Simulation summary

SrIn2P2 [P63/mmc]; r2SCAN+rVV10; average Bader volume of Sr 18.8 Å^3; average Bader volume of In 25.1 Å^3; average Bader volume of P 30.6 Å^3
C11H8Cl2N2OS [P-1, #2]; r2SCAN+rVV10; 2p orbital population per C atom (occupied states) 2.6; band center ε_2p − E_VBM of occupied C states -5.03 eV; 1s orbital population per H atom (occupied states) 0.7; band center ε_1s − E_VBM of occupied H states -6.09 eV; 2p orbital population per O atom (occupied states) 4.6; band center ε_2p − E_VBM of occupied O states -3.38 eV
Ag3Ga7 [C2/m]; DFT (r2SCAN); perceptual lightness L* 93; a* value 0.00; b* 0.00; chroma C* 1
CrBaNaH6 [F-43m, #216]; hybrid DFT (HSE06); theoretical direct band gap 4.92 eV
PbSe [P63mc, #186]; DFT (r2SCAN); electronic band gap at the r2SCAN level without SOC 0.37 eV [expt.: PbSe (cubic, Fm-3m): band gap = 0.27 eV (300 K)]
GaAgSr2N [P21/m, #11]; DFT (r2SCAN); interband part of Im ε(ω) at a photon energy of 3 eV 6.2; interband part of Im ε(ω) at a photon energy of 5 eV 4.3
FeLaN3 [C2/m, #12]; DFT (r2SCAN); elastic stiffness C44 17.0 GPa; elastic stiffness C55 8.8 GPa; elastic stiffness C66 3.6 GPa; elastic stiffness C15 0.0 GPa; elastic stiffness C25 -1.1 GPa; elastic stiffness C35 4.9 GPa
LaMgIn3 [I-4m2]; DFT (r2SCAN); 5p orbital population per In atom (occupied states) 2.4; occupied In 5p band center relative to the Fermi level -2.92 eV